First-principles data

Within ωB97M-V/SMD//B3LYP-D4, the intermediate in aqueous HCl cleavage of the Ti-N bond of Ti(OH)3-NHTi(OH)3, a cluster model of an oxidised Ti nitride surface (3 further explicit waters, etchant at 1 mol/L, its parts already together, a path on which the metal first binds the new group; at this point: with the bond whole and a new group other than water on the metal) is found to have a Ti-Cl Wiberg bond order (new bond) of 0.58.